Computed values

HSE06 gives the V$_\text{C}$–H$_\text{i}$ pair in 4H-SiC (at a cubic (k) C lattice site, total spin moment 0 μB in the +1 charge state and 1 μB in the 0 charge state) (remark: such values missed their lab check) a PL FWHM (0 K, electron capture, initial charge +1) of 0.38 eV and a FWHM at 0 K of the luminescence from hole capture by a centre of charge 0 of 0.39 eV. r²SCAN predicts that the Ga$_\text{Al}$–V$_\text{Al}$ pair in wurtzite AlN (P6$_{3}$mc) (μ$_{tot}$(q = -2) = 1 μB, μ$_{tot}$(q = -3) = 0 μB, q = -2 in a metastable atomic configuration) (remark: such values missed their lab check) has a PL FWHM (0 K, electron capture, initial charge -2) of 0.50 eV and a FWHM at 0 K of the luminescence from hole capture by a centre of charge -3 of 0.40 eV. r²SCAN gives Sb on Si's site next to interstitial C in diamond cubic Si (Fd-3m) (net spin 1 μB at charge 0 and 0 μB at charge -1) (remark: one charge would lose its carrier to a band; such values missed their lab check) a FWHM at 0 K of the luminescence from hole capture by a centre of charge -1 of 0.10 eV.